DFT results

Calculations on AlSbP2Br2 [P2/m, #10] with PBE+D3(BJ) yield a density of states within about 0.2 eV of the Fermi level of 0.233 states/eV per atom.

Calculations on hcp K [P63/mmc] with PBEsol yield a density of states within about 0.2 eV of the Fermi level of 0.735 states/eV per atom, a mean Fermi velocity of 7.928 10⁵ m/s, a Drude plasma energy (mean over directions) of 4.230 eV, a Drude plasma energy (in the basal plane) of 4.229 eV, a Drude plasma energy (along c) of 4.232 eV and a resistivity times mean free path, ρλ (mean over directions) of 21.72 10⁻¹⁶ Ω m². Measurements on K (Im-3m) find a plasma energy of 3.94 eV (from optical plasma edge, core polarisation neglected) and a plasma energy of 3.84 eV (300 K, extrapolated from infrared, Drude fit from infrared). Measurements on K (bcc, Im-3m) find a plasma energy of 3.72 eV (optical).

With optB88-vdW, we obtain for NiAs-type BiNi (-1% uniaxial strain along [0001]) a density of states within about 0.2 eV of the Fermi level of 0.670 states/eV per atom, a mean Fermi velocity of 6.101 10⁵ m/s, an energy relative to the unstrained cell of 0.414 meV/atom and a uniaxial stress, positive in tension of -0.718 GPa.

Calculations on a two-dimensional crystal of TaS2 with PW91 yield a density of states within about 0.2 eV of the Fermi level of 0.769 states/eV per atom.

Calculations on Li2AuAsTe4 [P-42m, #111] (-2.4% biaxial strain in the (110) plane, other dimensions held) with PBE+D4 yield a density of states within about 0.2 eV of the Fermi level of 0.450 states/eV per atom, an energy relative to the unstrained cell of 6.154 meV/atom and a mean in-plane stress, positive in tension of -1.238 GPa.

With WC, we obtain for FeCo2CSn [P4/mmm, #123] (+1.5% biaxial strain in the (001) plane, other dimensions held) a density of states within about 0.2 eV of the Fermi level of 0.829 states/eV per atom, a spin polarisation near the Fermi level of 1.50 % and a largest spin moment on one atom of 1.149 μB.

With LDA, we obtain for MnSrSi2 [I4/mmm, #139] a density of states within about 0.2 eV of the Fermi level of 0.664 states/eV per atom, a spin polarisation near the Fermi level of -26.91 % and a largest spin moment on one atom of 1.972 μB.

Calculations on Al6CuPt2 [P-3m1, #164] (at 4 GPa) with PBEsol yield a density of states within about 0.2 eV of the Fermi level of 0.333 states/eV per atom.

With WC, we obtain for ordered AlP0.5Sb0.5 [P4/mmm, #123] (at 3 GPa) a density of states within about 0.2 eV of the Fermi level of 0.491 states/eV per atom.

Calculations on a two-dimensional crystal of Fe2AsCl (+1.6% uniaxial strain along a shortest lattice vector) with PBEsol yield a density of states within about 0.2 eV of the Fermi level of 0.471 states/eV per atom, a spin polarisation near the Fermi level of 38.67 %, a largest spin moment on one atom of 2.356 μB, an energy relative to the unstrained cell of -0.324 meV/atom and a uniaxial stress, positive in tension of -0.181 N/m.

Calculations on Sn2Au3Co3 [R3m, #160] with WC yield a density of states within about 0.2 eV of the Fermi level of 0.839 states/eV per atom, a spin polarisation near the Fermi level of -48.46 % and a largest spin moment on one atom of 1.558 μB.

With revPBE, we obtain for Hf3NiSi4 [Pm] a density of states within about 0.2 eV of the Fermi level of 0.459 states/eV per atom.